Calculated properties

Calculations on Zn3PtGa4 (P4/mmm) with DFT (LDA) (remark: doubtful: it includes the strain energy of another functional's geometry) yield a formation energy of -0.05 eV/atom.